Calculated properties

Compound	System	Functional	Remark	Hirshfeld charge on the W atom [e]	Hirshfeld charge on each F atom [e]	Hirshfeld charge on the amido ligand [e]	Hirshfeld spin population on the W atom	Hirshfeld spin population on each F atom	Hirshfeld spin population on the amido ligand
gaseous WF2(NH2)	name: amidodifluorotungsten	ωB97X-D3(BJ)	a ground state's spin is unsure	0.44	-0.20	-0.05	0.91	0.01	0.07